DFT (PBEsol) run on NaTlO2 [R3m, rhombohedral] (remark: without LO-TO splitting) finished: highest Γ-point phonon frequency = 424 cm⁻¹